First-principles data

Crystal; Space group; Method; Result
Mg2InPN4; Pmn21; r2SCAN; "distance to the convex hull 8 meV/atom; E_coh 4.41 eV per atom; calculated density 4.37 g/cm³"
Ba2YGaTe5; Cmc21; HSE06+SOC; "intrinsic Seebeck coefficient at 600 K -311 μV/K; intrinsic Seebeck coefficient at 900 K -238 μV/K"